Calculated properties

trigonal CsGeBiBr6 (space group #149), Br-site Se (Se_{Br}), site fraction 1/18 by DFT-LDA (remark: doubtful: it includes the strain energy of another functional's geometry) → substitution energy 2.06 eV
orthorhombic Ag2TeS (space group #36), neutral Ag vacancy defect (Vac_{Ag}) (next to 2 S), 32-site supercell by HSE06 hybrid DFT → density of states within about 0.4 eV of the Fermi level 0.112 states/eV per atom
MoO2, (111) film, about 8 Å thick by MGGAC → magnetic moment 0.67 μB/atom
monoclinic copper(I) telluride (space group #12), neutral Te vacancy defect (Vac_{Te}), Te-rich environment, 24 atoms per supercell by rVV10 → formation energy 1.54 eV
tetragonal LaRhNiSnSb (space group #129) by HSE06 hybrid DFT (remark: doubtful: it includes the strain energy of another functional's geometry) → formation energy -0.91 eV/atom
orthorhombic silver tetrafluoroborate (space group #63), F-site O (O_{F}) (site 1 of 2), site fraction 1/24 by r2SCAN meta-GGA → theoretical widest gap near the Fermi level 2.745 eV, theoretical gap between filled and empty levels 0.593 eV
cubic ytterbium dodecaboride (space group #225), (001)-oriented surface, 7.5 Å thick layer by DFT (PBEsol) → surface energy 3.89 J/m2
orthorhombic K2PdS2 (space group #71), (100)-oriented surface, 10.8 Å thick layer by DFT-LDA → theoretical band gap 0.27 eV
KNOF2 (space group Pnma) by N12 → theoretical smallest direct gap 3.384 eV
Al3GaP2Sb2 (space group Pm) by HSE12 → theoretical band gap 1.02 eV
Sr3Mg4Y (space group P4/mmm) by r2SCAN meta-GGA → lattice constant a 4.065 Å, lattice constant c 16.58 Å
orthorhombic ScZnIn2 (space group #63) by DFT (PBEsol) → formation energy -0.31 eV/atom
trigonal BaRu2O6 (space group #162), O-site Cl (Cl_{O}), with 5.56% chlorine by DFT (PBEsol) (remark: doubtful: the average over energy may be far from the value at the Fermi level itself, and can even change the other way) → density of states within about 0.4 eV of the Fermi level 0.587 states/eV per atom
delafossite CuInO2 (space group R-3m), Au substituting for In, 1 in 7 by PBEsol+U → net spin moment of the cell 2 μB, largest spin moment on one atom 0.713 μB
monoclinic Ir2Al8Ge (space group #12), Al-site Sn (Sn_{Al}) (15-fold site), with 4.17% tin by r2SCAN meta-GGA → density of states within about 0.4 eV of the Fermi level 0.212 states/eV per atom
monoclinic Pd2AuAg2In2 (space group #12) by r2SCAN meta-GGA → density of states within about 0.4 eV of the Fermi level 0.302 states/eV per atom